Calculated properties

formula; space group; functional; spectral width of the hyperbolic regime [eV]; average interband ε₂ between 800 and 2500 nm
Mo3Rh5; Cmmm; r2SCAN meta-GGA; 0.00; 89